Computed values

HSE06 on r2SCAN geometries predicts that an In atom (neighbours O at 2.09, 2.11, 2.12, 2.25 and 2.28 Å; nearest metal Zn at 3.06 Å; 4.1 Å from the defect) at an O vacancy holding one H (charge 0; as H on metal; the missing O was bonded to 1 In, 1 Ga and 2 Zn; nearest metals Ga at 2.0 Å, Zn at 2.2 Å, In at 2.3 Å, Zn at 2.4 Å and In at 3.5 Å) in amorphous InGaZnO4 (remark: not checked against measurements; a learned potential made the glass; it may ionize in a larger cell; this method's Ga and In couplings were 30 to 70% too small in two measured radicals; the isotropic part lacks core polarization; this form is never the stable one in HSE06) has an isotropic ¹¹⁵In hyperfine coupling of 190 MHz, a principal ¹¹⁵In hyperfine value (smallest in size) of 185 MHz, a principal ¹¹⁵In hyperfine value (middle in size) of 186 MHz and a principal ¹¹⁵In hyperfine value (largest in size) of 198 MHz. DFT-r2SCAN gives an In atom (neighbours O at 2.04, 2.10, 2.11 and 2.14 Å; nearest metal Ga at 3.38 Å; 4.35 Å from the defect) at an O vacancy (charge +1; the missing O was bonded to 2 In and 1 Ga; nearest metals In at 2.0 Å, Ga at 2.0 Å, In at 2.0 Å, In at 3.5 Å and In at 3.9 Å) in a-In-Ga-O (cation ratio In:Ga = 2:1) (remark: not checked against measurements; a learned potential made the glass; the structure isn't a minimum in HSE06; it may ionize in a larger cell; this method's Ga and In couplings were 30 to 70% too small in two measured radicals; the isotropic part lacks core polarization; this form is never the stable one in HSE06) an isotropic ¹¹⁵In hyperfine coupling of 125 MHz, a principal ¹¹⁵In hyperfine value (smallest in size) of 123 MHz, a principal ¹¹⁵In hyperfine value (middle in size) of 124 MHz and a principal ¹¹⁵In hyperfine value (largest in size) of 127 MHz. HSE06 on r2SCAN geometries gives an In atom (neighbours O at 2.07, 2.08, 2.15 and 2.26 Å; nearest metal Ga at 2.93 Å; 2.93 Å from the defect) at an O vacancy holding one H (charge 0; as H on metal; the missing O was bonded to 4 In; nearest metals In at 2.1 Å, In at 2.1 Å, In at 2.1 Å, In at 2.6 Å and In at 2.9 Å) in amorphous phase of In-Ga-Zn-O with 3:2:1 cation stoichiometry (remark: not checked against measurements; a learned potential made the glass; it may ionize in a larger cell; this method's Ga and In couplings were 30 to 70% too small in two measured radicals; the isotropic part lacks core polarization; this form is never the stable one in HSE06) an isotropic ¹¹⁵In hyperfine coupling of 1990 MHz, a principal ¹¹⁵In hyperfine value (smallest in size) of 1906 MHz, a principal ¹¹⁵In hyperfine value (middle in size) of 1910 MHz and a principal ¹¹⁵In hyperfine value (largest in size) of 2155 MHz. HSE06 on r2SCAN geometries gives an In atom (neighbours O at 2.02, 2.09, 2.10, 2.11 and 2.48 Å; nearest metal Ga at 3.13 Å; 5.6 Å from the defect) at an O vacancy holding one H (charge 0; as H on metal; the missing O was bonded to 1 In, 2 Ga and 1 Zn; nearest metals Ga at 1.9 Å, Zn at 2.1 Å, Ga at 2.5 Å, In at 2.7 Å and Ga at 3.3 Å) in amorphous phase of In-Ga-Zn-O with 2:3:1 cation stoichiometry (remark: not checked against measurements; a learned potential made the glass; it may ionize in a larger cell; this method's Ga and In couplings were 30 to 70% too small in two measured radicals; the isotropic part lacks core polarization; this form is never the stable one in HSE06) an isotropic ¹¹⁵In hyperfine coupling of 180 MHz, a principal ¹¹⁵In hyperfine value (smallest in size) of 175 MHz, a principal ¹¹⁵In hyperfine value (middle in size) of 175 MHz and a principal ¹¹⁵In hyperfine value (largest in size) of 188 MHz.